Simulation summary

Task: estimate the transition-state theory with Eckart tunneling on ωB97M-V//ωB97X-D3(BJ) result for the bimolecular gas-phase addition step H2 + MoO2I2 → Mo(OH)2I2 (remark: not checked against measurements; needs a change of spin, so may be far slower; may be far slower at low pressure; a path in another spin may be far faster).
Answer: log10 of the per-collision reaction probability for the singlet pathway at 100 °C in the high-pressure limit -31.8, log10 of the per-collision reaction probability for the singlet pathway at 200 °C in the high-pressure limit -27.1, log10 of the per-collision reaction probability for the singlet pathway at 300 °C in the high-pressure limit -23.3 and log10 of the per-collision reaction probability for the singlet pathway at 400 °C in the high-pressure limit -20.6

Q: What does transition-state theory with Eckart tunneling on ωB97M-V//ωB97X-D3(BJ) give for the gas-phase protolysis Ir(MeCp)(chd) + HCl → Ir(chd)Cl + MeCpH (MeCpH: 1-methylcyclopentadiene, chd: 1,3-cyclohexadiene) (remark: this method missed its lab check on rates)?
A: The log10 of the per-collision reaction probability at 100 °C in the high-pressure limit is -21.1, the log10 of the per-collision reaction probability at 200 °C in the high-pressure limit is -17.6, the log10 of the per-collision reaction probability at 300 °C in the high-pressure limit is -15.3 and the log10 of the per-collision reaction probability at 400 °C in the high-pressure limit is -13.6.

Task: estimate the transition-state theory with Eckart tunneling on ωB97M-V//ωB97X-D3(BJ) result for the gas-phase abstraction SiH2Cl2 + H → SiH2Cl + HCl (remark: part of the path wasn't followed, so the barrier may be higher).
Answer: log10 of the per-collision reaction probability at 100 °C in the high-pressure limit -9.9, log10 of the per-collision reaction probability at 200 °C in the high-pressure limit -8.2, log10 of the per-collision reaction probability at 300 °C in the high-pressure limit -7.1 and log10 of the per-collision reaction probability at 400 °C in the high-pressure limit -6.3

Q: What does transition-state theory on r²SCAN+rVV10 give for the reaction O-H* + Hf(NMe2)4 → O-Hf(NMe2)3* + HNMe2 (Hf(NMe2)4 = tetrakis(dimethylamido)hafnium) at a full inhibitor layer of aniline (bound by aniline + OH* → C6H6N* + H2O; 2.3 per nm²), less one molecule per cell, on hydroxylated m-ZrO2(-111) with 4.5 bridging OH/nm² (in-plane cell area 1.33 nm², pressure of the gas 10 Pa) (remark: not checked against measurements; other bonds change too; with estimated vibrations)?
A: The log10 of the reactive uptake coefficient at 250 °C is 0.0.